Calculated properties

a free-standing (101) slab of polar orthorhombic (Pca21) Hf0.5Zr0.5O2 with 4 cation layers (c as the polar axis, Hf layers alternating with Zr layers, 37 Å² surface cell with 1 H⁺ bound to the negative side and 1 OH⁻ to the positive side) was studied in HSE06 on r2SCAN+rVV10 geometries (remark: this method missed its lab check; sensitive to the arrangement of H; the k-mesh can miss a band edge), where its IE from the bulk valence band edge (P⁺ face) equals 6.92 eV and its ionisation energy from the bulk band edge (polarisation's negative face) equals 7.07 eV.